When SiP (P4/m) is calculated with r2SCAN, the density is 1.95 g/cm³, the energy above competing phases is 20 meV/atom and the cohesive energy is 4.20 eV/atom. Measurements on SiP (Cmc21) find a density of 2.4 g/cm³ (powder).

When a V_O[0] center in Sc₃InO₆ (Ia-3) (O-rich limit) is calculated with HSE06, the defect formation energy is 5.24 eV.

When TaMoS₄ (Pmma) is calculated with r2SCAN, the theoretical band gap is 0.16 eV.

When the (10-12) WMoTe₄ surface (P-6m2) is calculated with r²SCAN+rVV10 (remark: perhaps lowered by a distortion), the surface energy is 0.87 J/m².

When the (110) vanadium diarsenide surface (I4/mcm) is calculated with r2SCAN, the work function is 5.09 eV.

When Na₃Ge₃TaSi₂O₁₄ (P1) is calculated with r2SCAN, the depth of the self-trapped hole's level is 2.55 eV and the hole self-trapping energy is 1.05 eV.

We ran r2SCAN on the (101) HgSi₂O₄ surface (Imma) and found that its surface energy is 1.31 J/m².

We ran r²SCAN+rVV10 on the (100) Sc₃TiRh₄BiTe₃ surface (P-43m) (remark: may be polar) and found that its surface energy is 1.55 J/m².

When the (112) BaLa₄Si₃ surface (I4/mcm) is calculated with r2SCAN, the surface energy is 0.77 J/m².

When the (10-2) Mg₃Se₂S surface (C2) is calculated with r²SCAN+rVV10, the surface energy is 0.67 J/m².

When Nb2PdSe6 (P21/c) is calculated with r²SCAN+rVV10, the energy of formation is -0.80 eV per atom.

We ran r2SCAN on RhTaO₄ (Cmm2) and found that its electronic permittivity by r2SCAN is 7.59.